DFT results

At the HISS level, KMnO4 (Pnma) shows a calculated band gap Eg of 4.07 eV.
According to HISS, HfZrTaTe6 (Cm) has a calculated band gap Eg of 0.00 eV.